C7H8P4Te in P21 | r2SCAN+D4 | hole mass (harmonic mean over directions): 0.705 m_e
C2H6Te2 in P212121, #19 | r2SCAN+D3(BJ) | hole mass (harmonic mean over directions): 1.141 m_e
zinc oxide in P3m1, #156, under biaxial strain of +1.2% in the (0001) plane | r2SCAN+D3(BJ) | hole mass (harmonic mean over directions): 0.576 m_e; vs measured: unstrained ZnO (P63mc): hole mass = 0.59 m_e (overall value)
LaCO in C2/m, #12 | r2SCAN (remark: doubtful) | hole mass (harmonic mean over directions): 2.138 m_e